Relaxed structures from a DFT study of interstitial H near the interface of SiO2 on the polar faces of Al0.25Ga0.75N

They can include metastable forms and reference structures, such as a clean host or a free molecule. Learned potentials proposed many of the starting structures, and made any amorphous part.

A periodic cell (Al20Ga59H7N75O73Si33, charge +1), relaxed in r2SCAN:
267
Lattice="11.4786 0 0 -0.4415 11.4701 0 0.8757 -0.6175 24.9292" pbc="T T T"
N 2.293 8.84 0.436
N 8.501 7.201 0.489
N 9.38 4.165 0.634
N 4.625 11.059 0.587
N 6.261 4.882 0.697
N 3.292 5.713 0.711
N 0.148 6.452 0.696
N 5.429 7.928 0.681
N 1.027 3.401 0.845
N 10.758 9.579 0.845
N 7.79 10.34 0.842
N 1.888 0.425 0.866
N 10.378 1.138 0.921
N 7.224 1.905 0.86
N 4.135 2.698 0.952
Ga 4.091 9.297 1.219
Ga 3.749 0.844 1.33
Ga 11.16 4.711 1.347
Ga 8.036 5.436 1.27
Ga 1.917 7.037 1.271
Ga 10.302 7.734 1.251
Ga 7.214 8.537 1.326
Al 1.057 10.075 1.291
Ga 6.787 0.085 1.364
Ga 9.009 2.383 1.41
Ga 2.783 3.975 1.437
Al 5.017 6.176 1.368
Al 0.599 1.66 1.468
Ga 5.912 3.159 1.512
Al 9.489 10.861 1.454
N 8.036 5.457 3.229
N 1.974 7.018 3.249
N 10.278 7.731 3.216
N 4.109 9.228 3.217
N 1.105 9.991 3.201
N 6.777 0.095 3.305
N 3.731 0.859 3.291
N 0.628 1.651 3.324
N 8.977 2.415 3.34
N 11.165 4.696 3.277
N 5.014 6.216 3.262
N 7.162 8.494 3.261
N 9.447 10.805 3.317
N 5.913 3.216 3.408
N 2.808 4.003 3.361
Ga 1.952 0.335 3.892
Ga 10.329 1.132 3.946
Ga 9.393 4.215 3.937
Al 6.321 4.983 3.934
Al 3.265 5.753 3.913
Ga 0.166 6.49 3.886
Ga 8.52 7.235 3.905
Al 5.426 7.992 3.872
Al 2.384 8.767 3.889
Ga 10.788 9.513 3.88
Ga 7.665 10.284 3.935
Ga 4.576 11.023 3.931
Ga 7.212 1.879 3.979
Ga 4.122 2.659 3.959
Ga 1.031 3.441 3.958
N 1.942 0.348 5.83
N 6.331 4.981 5.819
N 3.238 5.765 5.81
N 8.528 7.253 5.85
N 5.418 8.032 5.779
N 2.408 8.746 5.81
N 10.78 9.521 5.819
N 10.322 1.122 5.871
N 7.195 1.846 5.906
N 4.119 2.657 5.889
N 0.996 3.453 5.881
N 9.444 4.223 5.873
N 0.19 6.457 5.85
N 7.627 10.317 5.882
N 4.603 11.013 5.889
Al 1.932 6.991 6.431
Al 6.769 0.094 6.498
Ga 3.703 0.847 6.493
Ga 0.621 1.63 6.488
Ga 8.984 2.405 6.473
Ga 5.902 3.195 6.503
Ga 2.784 3.968 6.468
Al 11.187 4.705 6.467
Ga 8.084 5.472 6.532
Ga 5.014 6.255 6.516
Ga 10.309 7.751 6.473
Ga 7.178 8.513 6.51
Al 4.145 9.26 6.463
Ga 1.062 10.039 6.471
Ga 9.437 10.788 6.465
N 11.188 4.676 8.347
N 1.934 6.968 8.327
N 6.766 0.114 8.389
N 3.678 0.893 8.442
N 0.656 1.584 8.426
N 8.982 2.391 8.386
N 2.815 3.926 8.398
N 10.285 7.778 8.416
N 4.183 9.237 8.374
N 1.074 10.101 8.432
N 9.446 10.774 8.396
N 5.871 3.234 8.451
N 8.041 5.45 8.478
N 5.065 6.252 8.505
N 7.139 8.487 8.47
Ga 2.386 8.764 8.935
Ga 10.316 1.109 8.991
Ga 7.213 1.914 9.04
Al 4.121 2.682 8.955
Ga 9.423 4.172 9.035
Ga 3.277 5.693 9.047
Ga 0.126 6.471 8.96
Ga 7.665 10.289 9.017
Ga 4.565 11.049 9.043
Al 1.964 0.376 9.066
Ga 1.037 3.398 9.052
Al 6.325 4.957 9.148
Ga 8.522 7.247 9.119
Ga 10.786 9.544 9.094
Al 5.427 8.014 9.164
N 4.091 2.734 10.79
N 10.307 1.124 10.893
N 9.439 4.108 10.943
N 0.161 6.494 10.882
N 2.367 8.691 10.869
N 7.7 10.295 10.932
N 1.999 0.396 11.014
N 7.259 1.92 10.988
N 0.998 3.314 10.994
N 3.208 5.727 11.03
N 4.537 11.029 11.028
N 6.321 4.936 11.106
N 8.543 7.247 11.057
N 10.835 9.584 11.09
Al 1.881 6.959 11.214
N 5.349 8.083 11.155
Ga 6.799 0.116 11.536
Ga 3.812 1.01 11.533
Ga 11.204 4.676 11.535
Al 0.557 1.545 11.579
Al 9.026 2.374 11.573
Ga 5.824 3.086 11.591
Ga 1.187 10.059 11.598
Ga 9.44 10.836 11.556
Ga 2.754 3.896 11.667
Ga 8.166 5.412 11.676
Ga 7.224 8.543 11.698
Al 3.95 9.341 11.671
Ga 4.981 6.218 11.812
Ga 10.337 7.746 11.759
O 5.064 1.963 13.038
O 2.668 9.761 13.12
O 11.719 0.957 13.196
H 2.803 3.787 13.186
O 6.947 -0.067 13.306
O 9.312 2.132 13.265
O 11.392 5.133 13.277
H 10.543 7.857 13.273
O 8.694 5.253 13.392
O 7.534 8.91 13.467
O 4.989 6.027 13.637
O 9.094 11.034 13.745
Si 10.299 1.081 13.973
Si 7.509 10.405 14.051
Si 10.085 5.23 14.201
O 3.26 7.688 14.602
Si 5.199 2.258 14.651
Si 3.001 9.273 14.686
O 6.38 3.398 14.77
O 4.401 10.024 14.914
Si 4.132 6.355 14.963
O 3.727 2.707 15.151
O 10.146 3.996 15.24
O 10.097 6.545 15.187
O 2.993 5.225 15.255
O 10.621 1.451 15.512
O 5.604 1.003 15.573
O 6.93 10.47 15.573
O 1.147 3.232 15.69
Si 2.683 3.74 15.825
O 1.89 9.535 15.834
O 7.745 5.583 15.901
Si 5.379 10.902 15.857
Si 11.063 2.947 16.023
Si 7.111 4.068 16.065
O 5.031 6.595 16.335
Si 8.941 6.66 16.291
O 8.628 8.256 16.532
O 10.916 9.647 16.664
O 8.12 3.007 16.757
O 5.905 4.271 17.137
Si 0.966 9.382 17.173
O 4.893 10.543 17.35
O 2.966 3.768 17.397
Si 9.465 9.382 17.36
O 10.615 3.055 17.592
O 8.609 10.736 17.646
Si 5.569 5.768 17.658
O 9.456 6.168 17.755
O 1.064 7.922 17.924
Si 9.059 2.956 18.085
O 1.436 10.52 18.252
O 6.902 6.269 18.499
Si 3.12 4.601 18.748
O 4.369 5.638 18.725
O 8.87 1.583 18.897
Si 8.41 5.767 18.921
O 9.861 8.893 18.863
Si 4.923 10.999 18.897
Si 8.461 0.031 18.971
O 1.81 5.524 18.984
O 4.469 0.876 19.092
O 8.571 4.153 19.095
O 6.887 -0.073 19.183
Si 1.372 7.051 19.28
Si 1.681 -0.383 19.771
O 3.39 3.427 19.816
O 4.441 9.718 19.791
O 2.091 1.169 19.975
O 2.589 7.798 20.037
Si 3.578 1.844 20.058
Si 9.944 9.835 20.191
O 11.185 10.858 20.195
O 8.887 6.454 20.311
O 11.562 6.867 20.28
O 8.647 10.776 20.285
Si 3.263 9.098 20.72
O 2.142 10.26 20.828
Si 10.172 7.123 21.046
O 10.033 8.707 21.332
O 4.354 1.871 21.477
O 5.792 -0.288 22.08
H 8.857 4.283 22.276
O 3.644 8.653 22.25
Si 5.255 1.134 22.563
O 10.066 6.446 22.569
O 8.779 3.967 23.191
O 5.275 4.13 23.206
O 11.461 4.324 23.218
O 1.515 7.357 23.242
O 6.171 8.622 23.15
O 6.48 1.91 23.323
O 10.264 1.898 23.346
O 2.723 4.735 23.334
O 7.444 6.238 23.412
O 1.581 0.91 23.497
O 4.719 6.578 23.52
Si 2.682 8.405 23.547
Ga 6.021 10.358 23.529
O 8.197 -0.528 23.576
O 8.72 8.381 23.551
O 10.345 10.351 23.595
O 4.156 0.666 23.734
Ga 1.179 5.619 23.676
Si 8.97 6.827 23.701
O 2.005 9.891 23.666
Si 10.314 3.412 23.801
Ga 6.897 3.659 23.775
Si 4.178 5.077 23.842
Si 6.17 7.225 23.835
Ga 11.332 0.564 23.88
Si 2.742 -0.036 24.037
Si 8.867 9.902 24.005
H 1.945 2.763 24.749
H 8.054 1.234 24.765
H 11.578 9.05 24.753
H 5.058 2.095 24.866

A periodic cell (Al20Ga59H7N75O73Si33, net moment 1 μB), relaxed in r2SCAN:
267
Lattice="11.4786 0 0 -0.4415 11.4701 0 0.8757 -0.6175 24.9292" pbc="T T T"
N 2.26 8.85 0.408
N 8.467 7.217 0.491
N 9.34 4.176 0.598
N 4.587 11.06 0.562
N 6.228 4.891 0.671
N 3.259 5.722 0.677
N 0.109 6.46 0.657
N 5.402 7.931 0.651
N 1.842 0.429 0.841
N 7.182 1.912 0.832
N 0.989 3.409 0.813
N 10.721 9.585 0.813
N 7.75 10.344 0.81
N 10.339 1.151 0.893
N 4.095 2.71 0.931
Ga 1.879 7.042 1.238
Ga 10.268 7.74 1.232
Ga 4.056 9.297 1.195
Ga 6.749 0.092 1.339
Ga 3.708 0.852 1.3
Ga 11.121 4.719 1.315
Ga 7.998 5.444 1.251
Al 4.981 6.182 1.344
Ga 7.175 8.545 1.312
Al 1.017 10.08 1.267
Al 0.559 1.67 1.443
Ga 8.966 2.393 1.38
Ga 2.742 3.986 1.413
Al 9.45 10.87 1.419
Ga 5.872 3.167 1.489
N 11.117 4.702 3.241
N 7.986 5.46 3.203
N 4.968 6.22 3.234
N 1.928 7.02 3.212
N 10.232 7.734 3.188
N 7.113 8.5 3.237
N 4.063 9.23 3.184
N 1.058 9.996 3.17
N 6.726 0.103 3.274
N 3.684 0.866 3.259
N 0.582 1.661 3.295
N 8.925 2.424 3.306
N 2.761 4.01 3.333
N 9.398 10.812 3.278
N 5.863 3.222 3.382
Ga 10.737 9.519 3.848
Ga 1.905 0.341 3.866
Ga 10.277 1.141 3.91
Ga 4.073 2.664 3.94
Ga 0.984 3.451 3.935
Ga 9.347 4.221 3.913
Al 6.271 4.986 3.916
Al 3.217 5.758 3.892
Ga 0.121 6.493 3.861
Ga 8.471 7.238 3.879
Al 5.376 7.995 3.853
Al 2.336 8.768 3.858
Ga 7.614 10.292 3.905
Ga 4.525 11.028 3.906
Ga 7.162 1.887 3.957
N 1.883 0.353 5.796
N 10.258 1.132 5.827
N 9.391 4.229 5.843
N 6.273 4.981 5.796
N 3.183 5.767 5.784
N 0.139 6.46 5.815
N 8.467 7.25 5.813
N 5.358 8.03 5.752
N 2.352 8.744 5.767
N 10.714 9.522 5.776
N 7.562 10.321 5.841
N 7.135 1.852 5.878
N 4.061 2.66 5.867
N 0.945 3.465 5.853
N 4.54 11.015 5.858
Ga 0.556 1.639 6.45
Ga 8.925 2.413 6.449
Al 11.131 4.713 6.448
Al 1.88 6.996 6.413
Ga 10.25 7.748 6.437
Al 4.081 9.258 6.44
Ga 1.001 10.032 6.429
Ga 9.371 10.797 6.423
Al 6.705 0.097 6.469
Ga 3.643 0.85 6.478
Ga 5.841 3.198 6.496
Ga 2.732 3.975 6.461
Ga 8.025 5.472 6.514
Ga 4.956 6.252 6.506
Ga 7.121 8.515 6.48
N 11.125 4.683 8.322
N 1.878 6.975 8.3
N 4.114 9.228 8.339
N 9.361 10.79 8.337
N 6.69 0.117 8.351
N 3.605 0.889 8.426
N 0.575 1.597 8.374
N 8.913 2.405 8.356
N 5.803 3.234 8.441
N 2.763 3.933 8.391
N 10.214 7.761 8.361
N 7.08 8.485 8.426
N 0.989 10.089 8.362
N 7.974 5.444 8.453
N 5.002 6.242 8.485
Ga 0.075 6.484 8.941
Al 1.857 0.355 8.999
Ga 10.239 1.114 8.956
Ga 7.149 1.91 9.024
Al 4.059 2.683 8.962
Ga 0.976 3.405 9.025
Ga 9.362 4.179 9.027
Ga 2.305 8.782 8.951
Ga 10.692 9.54 9.028
Ga 7.59 10.292 8.982
Ga 4.502 11.024 9.018
Ga 3.208 5.71 9.059
Ga 8.459 7.241 9.092
Al 5.369 8.007 9.133
Al 6.265 4.956 9.153
N 4.038 2.698 10.814
N 1.85 0.392 10.895
N 10.226 1.134 10.855
N 9.383 4.115 10.938
N 11.586 6.513 10.853
N 2.285 8.734 10.859
N 7.592 10.309 10.888
N 7.204 1.912 10.953
N 0.945 3.338 10.957
N 3.142 5.74 11.048
N 8.47 7.228 11.022
N 10.658 9.561 10.956
N 4.453 10.995 11.01
N 6.269 4.934 11.115
N 5.322 8.055 11.083
Ga 3.634 0.921 11.31
Al 1.818 7.008 11.252
Ga 6.699 0.127 11.529
Al 0.486 1.567 11.506
Ga 11.157 4.702 11.509
Ga 9.342 10.836 11.49
Al 8.958 2.374 11.557
Ga 5.786 3.083 11.616
Ga 7.167 8.542 11.65
Ga 2.695 3.892 11.677
Ga 8.123 5.418 11.704
Ga 10.255 7.77 11.706
Al 3.916 9.25 11.685
Ga 0.964 10.048 11.715
Ga 4.932 6.236 11.818
O 11.681 1.09 13.147
O 5.286 2.134 13.132
H 2.759 3.761 13.196
O 11.42 5.164 13.244
H 10.446 7.855 13.221
O 6.894 -0.114 13.288
O 9.23 2.155 13.259
O 3.171 9.128 13.273
O 8.732 5.303 13.414
O 7.553 8.906 13.408
O 4.976 6.219 13.656
O 9.08 11.065 13.667
Si 10.271 1.124 13.928
Si 7.513 10.397 13.998
Si 10.136 5.252 14.204
Si 5.375 2.348 14.727
Si 3.225 9.18 14.89
O 6.477 3.543 14.952
Si 4.336 6.312 15.133
O 4.324 10.322 15.132
O 3.864 2.677 15.219
O 10.265 3.999 15.226
O 10.191 6.542 15.229
O 3.138 5.203 15.268
O 3.644 7.734 15.419
O 10.655 1.455 15.468
O 7.008 10.453 15.543
O 5.886 1.134 15.664
O 1.274 3.203 15.666
Si 2.806 3.722 15.835
O 1.874 9.494 15.778
Si 5.521 11.019 15.936
Si 11.183 2.925 15.979
O 7.957 5.478 16.096
Si 7.302 3.98 16.262
O 5.379 6.237 16.407
Si 9.097 6.625 16.395
O 8.69 8.201 16.615
O 10.925 9.668 16.729
O 8.345 2.871 16.814
Si 1.005 9.388 17.142
O 3.084 3.78 17.413
Si 9.489 9.357 17.433
O 6.224 4.07 17.486
O 5.206 10.644 17.47
O 10.826 3.008 17.578
Si 5.804 5.593 17.838
O 8.582 10.674 17.759
O 9.671 6.191 17.86
O 1.094 7.953 17.957
Si 9.299 2.877 18.132
O 1.514 10.538 18.204
O 7.103 6.188 18.669
Si 3.223 4.613 18.763
O 4.53 5.579 18.824
O 1.939 5.574 18.95
O 9.905 8.85 18.928
Si 5.521 -0.388 19.004
O 9.145 1.526 18.992
Si 8.636 5.709 19.005
Si 8.566 0.028 19.102
O 4.544 0.909 19.14
O 8.835 4.096 19.13
Si 1.484 7.084 19.283
O 7 0.096 19.411
Si 1.752 -0.376 19.718
O 4.574 9.765 19.84
O 2.124 1.184 19.926
O 3.403 3.443 19.851
O 2.72 7.841 20.002
Si 3.601 1.863 20.066
Si 10.045 9.798 20.239
O 11.265 10.84 20.165
O 9.085 6.365 20.421
O 11.733 6.849 20.356
O 8.741 10.722 20.396
Si 3.359 9.142 20.714
O 2.23 10.297 20.786
Si 10.346 7.101 21.126
O 10.207 8.686 21.386
O 4.322 1.889 21.513
O 5.758 -0.279 22.087
H 8.832 4.267 22.222
O 3.665 8.69 22.264
Si 5.23 1.141 22.578
O 10.185 6.472 22.674
O 8.761 3.98 23.147
O 6.184 8.621 23.119
O 5.254 4.13 23.181
O 11.473 4.276 23.189
O 1.519 7.358 23.2
O 6.461 1.914 23.329
O 10.213 1.895 23.319
O 2.703 4.756 23.298
O 7.462 6.248 23.388
O 1.55 0.92 23.466
O 4.724 6.577 23.483
Si 2.664 8.421 23.524
O 8.722 8.391 23.506
Ga 5.991 10.348 23.518
O 8.163 -0.522 23.551
Ga 1.145 5.625 23.638
O 1.963 9.899 23.631
O 10.313 10.368 23.577
O 4.127 0.665 23.741
Si 8.984 6.843 23.703
Si 10.287 3.411 23.767
Ga 6.879 3.671 23.753
Si 4.158 5.086 23.809
Si 6.173 7.224 23.805
Ga 11.3 0.58 23.855
Si 2.703 -0.031 24.015
Si 8.835 9.91 23.975
H 8.007 1.243 24.738
H 1.908 2.772 24.718
H 11.544 9.051 24.721
H 5.02 2.116 24.847

A periodic cell (Al20Ga59H7N75O73Si33, net moment 1 μB), relaxed in r2SCAN:
267
Lattice="11.4786 0 0 -0.4415 11.4701 0 0.8757 -0.6175 24.9292" pbc="T T T"
N 2.219 8.827 0.411
N 8.566 7.163 0.479
N 4.961 7.765 0.508
N 4.634 11.02 0.57
N 9.385 4.153 0.68
N 6.23 4.873 0.74
N 3.222 5.646 0.652
N 0.169 6.415 0.685
N 1.02 3.379 0.841
H 5.925 8.125 0.798
N 7.9 10.434 0.849
N 1.886 0.402 0.856
N 10.409 1.16 0.92
N 7.227 1.885 0.869
N 4.138 2.672 0.94
N 10.749 9.571 0.855
Ga 1.916 7.002 1.238
Ga 10.342 7.697 1.222
Ga 3.991 9.3 1.187
Ga 6.807 0.056 1.346
Ga 3.759 0.824 1.291
Ga 11.143 4.683 1.334
Ga 8.022 5.421 1.254
Al 4.927 6.072 1.339
Al 1.038 10.062 1.283
Ga 9.017 2.386 1.401
Ga 2.767 3.932 1.411
Ga 7.517 8.634 1.433
Al 0.617 1.656 1.461
Ga 5.917 3.147 1.5
Al 9.554 10.912 1.475
N 8.054 5.456 3.246
N 5.022 6.219 3.242
N 1.997 7.007 3.234
N 10.311 7.719 3.212
N 4.13 9.218 3.194
N 1.127 9.98 3.198
N 6.802 0.082 3.304
N 3.751 0.846 3.272
N 0.657 1.646 3.324
N 8.995 2.402 3.35
N 2.829 3.995 3.347
N 11.186 4.686 3.282
N 9.49 10.813 3.34
N 5.927 3.204 3.41
N 7.255 8.513 3.362
Al 5.471 7.993 3.837
Ga 1.976 0.325 3.878
Ga 10.357 1.141 3.95
Ga 4.14 2.647 3.939
Ga 1.053 3.439 3.947
Ga 9.407 4.208 3.925
Al 6.337 4.979 3.909
Al 3.283 5.748 3.899
Ga 0.193 6.476 3.871
Ga 8.57 7.207 3.935
Al 2.409 8.752 3.873
Ga 10.812 9.498 3.878
Ga 4.599 11.013 3.908
Ga 7.229 1.872 3.967
Ga 7.706 10.311 3.971
N 1.963 0.34 5.824
N 6.348 4.978 5.81
N 3.258 5.758 5.803
N 0.215 6.45 5.849
N 5.444 8.029 5.763
N 2.432 8.737 5.803
N 10.804 9.512 5.825
N 10.348 1.12 5.881
N 7.213 1.842 5.906
N 4.136 2.649 5.88
N 1.019 3.448 5.879
N 9.465 4.214 5.875
N 8.563 7.238 5.88
N 7.656 10.328 5.915
N 4.625 11.008 5.881
Al 1.954 6.983 6.42
Al 4.17 9.254 6.446
Al 6.786 0.096 6.498
Ga 3.725 0.839 6.479
Ga 0.647 1.626 6.481
Ga 9.003 2.4 6.465
Ga 5.918 3.192 6.485
Ga 2.806 3.961 6.454
Al 11.207 4.699 6.457
Ga 8.102 5.458 6.528
Ga 5.036 6.253 6.496
Ga 10.34 7.743 6.478
Ga 7.205 8.508 6.495
Ga 1.087 10.031 6.461
Ga 9.469 10.787 6.47
N 11.208 4.67 8.343
N 1.954 6.963 8.323
N 6.782 0.112 8.393
N 3.696 0.887 8.435
N 0.677 1.58 8.425
N 9 2.386 8.385
N 5.887 3.231 8.442
N 2.834 3.922 8.391
N 10.309 7.774 8.423
N 4.205 9.233 8.364
N 1.097 10.097 8.428
N 9.471 10.77 8.404
N 8.058 5.443 8.48
N 5.085 6.249 8.495
N 7.159 8.483 8.466
Al 4.14 2.677 8.943
Ga 2.408 8.76 8.923
Ga 10.336 1.107 8.985
Ga 7.229 1.914 9.032
Ga 1.057 3.394 9.044
Ga 9.441 4.167 9.027
Ga 3.299 5.688 9.032
Ga 0.147 6.463 8.953
Ga 7.684 10.284 9.007
Ga 4.582 11.044 9.034
Al 1.984 0.371 9.059
Al 6.341 4.952 9.137
Ga 8.541 7.243 9.109
Ga 10.811 9.54 9.091
Al 5.448 8.01 9.152
N 4.107 2.729 10.779
N 10.322 1.123 10.889
N 9.456 4.104 10.938
N 0.181 6.489 10.879
N 2.386 8.688 10.86
N 7.717 10.291 10.927
N 2.014 0.393 11.011
N 7.273 1.918 10.985
N 1.014 3.31 10.991
N 3.226 5.722 11.018
N 4.552 11.025 11.024
N 6.334 4.933 11.099
N 8.561 7.245 11.053
N 5.366 8.079 11.148
N 10.855 9.58 11.091
Al 1.902 6.955 11.198
Ga 6.815 0.113 11.526
Ga 3.827 1.007 11.526
Ga 11.22 4.673 11.531
Ga 9.457 10.832 11.543
Al 0.572 1.54 11.576
Al 9.04 2.371 11.567
Ga 5.836 3.083 11.583
Ga 1.206 10.055 11.598
Ga 2.772 3.893 11.657
Ga 8.18 5.408 11.663
Ga 7.241 8.54 11.692
Al 3.967 9.337 11.659
Ga 4.995 6.215 11.802
Ga 10.356 7.741 11.753
O 5.061 1.961 13.033
O 2.663 9.764 13.11
O 11.726 0.951 13.193
H 2.823 3.789 13.176
O 6.955 -0.064 13.299
O 9.321 2.128 13.259
O 11.394 5.132 13.274
H 10.558 7.852 13.267
O 8.695 5.245 13.382
O 7.535 8.911 13.463
O 4.988 6.024 13.629
O 9.097 11.031 13.754
Si 10.306 1.076 13.971
Si 7.51 10.406 14.05
Si 10.084 5.23 14.194
Si 5.193 2.259 14.645
O 3.255 7.686 14.579
Si 2.994 9.27 14.676
O 6.372 3.4 14.759
O 4.394 10.022 14.9
Si 4.127 6.355 14.951
O 3.723 2.709 15.152
O 10.147 3.996 15.232
O 2.99 5.225 15.247
O 10.09 6.547 15.175
O 10.626 1.452 15.509
O 5.597 1.001 15.563
O 6.916 10.466 15.568
O 1.144 3.234 15.69
Si 2.68 3.743 15.829
O 1.887 9.526 15.826
O 7.737 5.59 15.879
Si 5.366 10.9 15.853
Si 11.059 2.949 16.023
Si 7.104 4.076 16.053
O 5.02 6.604 16.323
Si 8.934 6.665 16.281
O 8.624 8.264 16.514
O 10.912 9.645 16.64
O 8.114 3.012 16.736
O 5.894 4.281 17.119
Si 0.957 9.378 17.166
Si 9.463 9.389 17.346
O 4.864 10.544 17.34
O 2.956 3.778 17.4
O 10.604 3.06 17.586
Si 5.561 5.776 17.648
O 8.608 10.746 17.622
O 9.446 6.173 17.739
O 1.053 7.919 17.916
Si 9.043 2.968 18.076
O 1.423 10.527 18.233
O 6.892 6.285 18.472
O 4.362 5.647 18.714
Si 3.115 4.606 18.756
O 9.863 8.908 18.846
O 8.849 1.588 18.872
Si 8.399 5.782 18.915
Si 4.908 10.997 18.892
Si 8.453 0.034 18.951
O 1.806 5.528 18.994
O 6.879 -0.087 19.15
O 4.468 0.88 19.092
O 8.547 4.168 19.063
Si 1.347 7.053 19.287
Si 1.664 -0.364 19.751
O 3.407 3.431 19.818
O 4.42 9.716 19.781
O 2.084 1.187 19.945
O 2.562 7.813 20.032
Si 3.577 1.844 20.068
Si 9.935 9.841 20.183
O 11.168 10.877 20.169
O 8.859 6.508 20.277
O 11.533 6.872 20.27
O 8.635 10.781 20.263
Si 3.235 9.113 20.717
O 2.124 10.284 20.809
Si 10.143 7.122 21.057
O 10.019 8.718 21.321
O 4.339 1.847 21.491
O 5.8 -0.305 22.055
O 3.589 8.685 22.251
Si 5.259 1.106 22.573
O 10.034 6.464 22.561
O 6.101 8.575 23.079
O 1.5 7.29 23.212
O 5.312 4.075 23.251
O 11.423 4.283 23.251
O 2.674 4.592 23.291
O 4.567 6.478 23.274
O 6.462 1.872 23.352
O 10.187 1.903 23.387
O 8.741 4.068 23.368
O 7.363 6.259 23.43
O 1.574 0.911 23.486
Si 2.614 8.385 23.532
Ga 6.025 10.31 23.494
O 10.358 10.378 23.544
O 8.191 -0.585 23.582
O 8.719 8.36 23.604
O 4.149 0.592 23.72
Ga 7.001 3.653 23.726
Ga 1.16 5.543 23.653
Si 8.919 6.776 23.701
Si 5.989 7.143 23.674
O 1.922 9.868 23.655
Si 10.176 3.452 23.79
Si 4.13 4.978 23.771
Ga 11.309 0.608 23.865
Si 2.711 -0.064 24.021
Si 8.908 9.89 24.001
H 1.926 2.751 24.744
H 8.065 1.235 24.772
H 11.559 9.059 24.765
H 5.107 2.101 24.856
